Simulation summary

Q: What does r2SCAN meta-GGA give for Ag₂ZrSe₂S [C2/m]?
A: The nearest neighbours (Ag–S) is 2.55 Å, the nearest neighbours (Zr–S) is 2.55 Å and the nearest neighbours (Ag–Se) is 2.57 Å.

Task: estimate the r2SCAN+rVV10 result for LiAgI₂Br₆ [P1̄].
Answer: nearest neighbours (Ag–Br) 2.49 Å, nearest neighbours (Li–Br) 2.61 Å and nearest neighbours (I–Br) 2.62 Å

Q: What does r2SCAN meta-GGA give for LiSr₃AuO₆ [R3̄c]?
A: The nearest neighbours (Au–O) is 2.01 Å, the nearest neighbours (Li–O) is 2.27 Å and the nearest neighbours (Sr–O) is 2.47 Å.

Task: estimate the r2SCAN meta-GGA result for Mg2Zr3TaN6 [C2/m].
Answer: nearest neighbours (Ta–N) 2.18 Å, nearest neighbours (Mg–N) 2.22 Å and nearest neighbours (Zr–N) 2.26 Å

Q: What does r2SCAN meta-GGA give for Ba₂BiHfO₆ [I4/m]?
A: The nearest neighbours (Hf–O) is 2.08 Å, the nearest neighbours (Bi–O) is 2.23 Å and the nearest neighbours (Ba–O) is 2.81 Å.

Task: estimate the r2SCAN meta-GGA result for Ni₆GaGe [P4/mmm].
Answer: nearest neighbours (Ni–Ge) 2.49 Å, nearest neighbours (Ni–Ni) 2.49 Å and nearest neighbours (Ni–Ga) 2.50 Å

Task: estimate the r2SCAN meta-GGA result for Na2GaAlO4 [I-4].
Answer: nearest neighbours (Al–O) 1.77 Å, nearest neighbours (Ga–O) 1.85 Å and nearest neighbours (Na–O) 2.32 Å

Task: estimate the r2SCAN+rVV10 result for TlPuBr₄ [C2/m].
Answer: nearest neighbours (Pu–Br) 2.82 Å and nearest neighbours (Tl–Br) 3.31 Å

Task: estimate the r2SCAN+rVV10 result for Rb2AgMnS4 [Fddd].
Answer: nearest neighbours (Mn–S) 2.14 Å, nearest neighbours (Ag–S) 2.48 Å and nearest neighbours (Rb–S) 3.31 Å

Q: What does r2SCAN meta-GGA give for Co2NiPd6 [C2/m]?
A: The nearest neighbours (Ni–Pd) is 2.57 Å and the nearest neighbours (Co–Pd) is 2.59 Å.

Q: What does r2SCAN meta-GGA give for Fr₃AlGe₂O₇ [C2/c]?
A: The nearest neighbours (Ge–O) is 1.71 Å, the nearest neighbours (Al–O) is 1.75 Å and the nearest neighbours (Fr–O) is 3.01 Å.

Q: What does r2SCAN meta-GGA give for LiLaOTe [P4/nmm]?
A: The nearest neighbours (La–O) is 2.41 Å and the nearest neighbours (Li–Te) is 2.75 Å.

Task: estimate the r2SCAN meta-GGA result for Y₃ScZn₄ [R3̄m].
Answer: nearest neighbours (Y–Zn) 2.95 Å and nearest neighbours (Sc–Zn) 2.99 Å

Task: estimate the r2SCAN+U result for Ba2MnRuO6 [I4/mmm].
Answer: nearest neighbours (Mn–O) 1.94 Å, nearest neighbours (Ru–O) 1.95 Å and nearest neighbours (Ba–O) 2.77 Å

Q: What does r2SCAN meta-GGA give for La4Cu2O [I4/mmm]?
A: The nearest neighbours (La–O) is 2.50 Å and the nearest neighbours (La–Cu) is 2.75 Å.

Q: What does r2SCAN meta-GGA give for LaY₅In₆ [Immm]?
A: The nearest neighbours (Y–In) is 3.21 Å and the nearest neighbours (La–In) is 3.36 Å.

Q: What does r2SCAN meta-GGA give for Ba2Be2PuO6 [R-3m]?
A: The nearest neighbours (Be–O) is 1.54 Å, the nearest neighbours (Pu–O) is 2.23 Å and the nearest neighbours (Ba–O) is 2.88 Å.

Q: What does r2SCAN meta-GGA give for Na₂Zn₃GeP₄ [Cm]?
A: The nearest neighbours (Zn–P) is 2.27 Å, the nearest neighbours (Ge–P) is 2.35 Å and the nearest neighbours (Na–P) is 2.90 Å.

Task: estimate the r2SCAN+rVV10 result for KNaNp₂Br₈ [P1̄].
Answer: nearest neighbours (Np–Br) 2.84 Å, nearest neighbours (Na–Br) 2.89 Å and nearest neighbours (K–Br) 3.15 Å

Task: estimate the r2SCAN meta-GGA result for CaEuCd2Pb2 [P3m1].
Answer: nearest neighbours (Cd–Pb) 2.97 Å, nearest neighbours (Ca–Cd) 3.26 Å and nearest neighbours (Eu–Cd) 3.30 Å

Task: estimate the r2SCAN+U result for BaSrCu4V4O16 [I-42d].
Answer: nearest neighbours (V–O) 1.68 Å, nearest neighbours (Cu–O) 1.92 Å, nearest neighbours (Sr–O) 2.62 Å and nearest neighbours (Ba–O) 2.78 Å

Q: What does r2SCAN meta-GGA give for VCrIr₆ [P6̄m2]?
A: The nearest neighbours (Cr–Ir) is 2.65 Å and the nearest neighbours (V–Ir) is 2.66 Å.

Task: estimate the r2SCAN meta-GGA result for ZrZnPN [R3̄m].
Answer: nearest neighbours (Zr–N) 2.12 Å and nearest neighbours (Zn–P) 2.32 Å

Q: What does r2SCAN meta-GGA give for YCuMg14O16 [P4/mmm]?
A: The nearest neighbours (Mg–O) is 2.02 Å, the nearest neighbours (Cu–O) is 2.13 Å and the nearest neighbours (Y–O) is 2.13 Å.